Formula & Symmetry & Theory & Remark & Bulk modulus K [GPa] \\
\hline
CsCaMnCl$_6$ & C2 & PET-OMat-S (machine-learned potential) & - & 12 \\
La3Pd2CuIn3 & P-62m & PET-OMAD-S (machine-learned potential) & - & 79 \\
Pt$_4$CuAl$_3$ & Fmmm & EAM (force field) & doubtful: it relaxed to a cell whose proportions differ from the given one's by over 8% & 194 \\
Cu4AlGa3O8 & C2/m & SevenNet-l3i5 (machine-learned potential) & - & 157 \\
Mn$_3$Fe$_6$Co$_2$Ni$_4$ & P$\bar{1}$ & PET-OMat-S (machine-learned potential) & - & 90 \\
CaPtGa & P$\bar{6}$m2 & PET-MAD-S 1.6 (machine-learned potential) & - & 70 \\
Cs$_3$RbPt$_2$Bi$_4$ & Amm2 & PET-OMat-S (machine-learned potential) & - & 14 \\
NbPdSi & P$\bar{6}$2m & PET-OMat-S (machine-learned potential) & - & 186 \\
LiNbCoAl & F$\bar{4}$3m & DFT-r2SCAN & - & 155 \\
BaCoTe2O8 & C2/m & PET-OMat-S (machine-learned potential) & - & 33 \\
CaYAgS3 & P21/m & MACE-MPA-0 (machine-learned potential) & doubtful: the cell is unstable against strain in DFT & 54 \\
EuRhAl$_4$SiGe & I4/mmm & MACE-MPA-0 (machine-learned potential) & - & 79 \\
CuBS$_2$ & P2$_1$ & DFT-PBEsol & - & 72 \\
CaPb$_2$SnS$_4$ & P2/m & DFT-PBEsol & - & 60 \\
MgPt$_4$Ni$_4$ & I4/mmm & EAM (force field) & - & 180 \\
Ti5Ni3 & P4/mmm & DFT-PBEsol & - & 155 \\
ScZrBi & P4/nmm & DFT-PBEsol & - & 84 \\
Sr$_6$SiSn$_2$ & P$\bar{6}$2m & DFT-PBEsol & - & 30 \\
Co$_7$Pd$_4$Ni$_5$ & Pmm2 & PET-OMat-S (machine-learned potential) & - & 167 \\
Sr$_2$Ba$_3$CaN$_2$Sb$_2$ & Fmmm & vdW-DF2 & - & 40 \\
Ra$_2$GeO$_4$ & I4/mmm & DFT-PBEsol & - & 89 \\
CrRu$_3$Pt$_2$ & Pm & PET-OMat-S (machine-learned potential) & - & 276 \\
Zr$_4$Zn$_2$S & C2/m & DFT-PBEsol & - & 121 \\
Cs2SrSn2Se4 & C2/m & DFT-PBEsol & - & 22 \\